First-principles data

DFT-r2SCAN predicts that Zn substituting for Ta in D022 TaAl3 [I4/mmm] (1 in 9) has a density of states within about 0.4 eV of the Fermi energy of 0.215 states/eV per atom.

DFT-r2SCAN gives the neutral point defect V_{Ta} in Ta₂Nb [I4/mmm] (27-atom cell) a density of states within about 0.4 eV of the Fermi energy of 1.254 states/eV per atom.

DFT-HSE06 gives Hf₄SnC₂Bi [P6̄m2] (remark: doubtful) a density of states within about 0.4 eV of the Fermi energy of 0.320 states/eV per atom.

r2SCAN+rVV10 predicts that a neutral In-on-Pd antisite in PdNi2InSb [P3m1] (30-atom cell) has a density of states within about 0.4 eV of the Fermi energy of 0.463 states/eV per atom.

DFT-HSE06 predicts that Ti4WCo3 [P4/mmm] has a density of states within about 0.4 eV of the Fermi energy of 0.644 states/eV per atom.

optPBE-vdW predicts that Ba₃Cu₂O₆ [I4/mmm] has a density of states within about 0.4 eV of the Fermi energy of 0.711 states/eV per atom.

rev-vdW-DF2 gives Ca₂Rh₃Zn [R3̄m] a density of states within about 0.4 eV of the Fermi energy of 0.887 states/eV per atom.

r2SCAN+rVV10 predicts that Ga substituting for Co in V6MnCo [P4/mmm] (1 in 4) has a density of states within about 0.4 eV of the Fermi energy of 0.933 states/eV per atom.

optB88-vdW gives the point defect Ge_{Ga} in Sc₄Pd₂CuGa [R3̄m] (1 in 4) a density of states within about 0.4 eV of the Fermi energy of 0.750 states/eV per atom.

DFT-HSE06 gives the neutral point defect V_{Ni} (site 4 of 4) in La₃Ni₈Sn [Cm] (36-atom cell) a density of states within about 0.4 eV of the Fermi energy of 0.506 states/eV per atom.

DFT (LDA) gives AgIn [P6/mmm] a density of states within about 0.4 eV of the Fermi energy of 0.355 states/eV per atom.

DFT-PBEsol gives Co substituting for Pd (4-fold site) in BaPd2P2 [Cmme] (1 in 12) a density of states within about 0.4 eV of the Fermi energy of 0.551 states/eV per atom.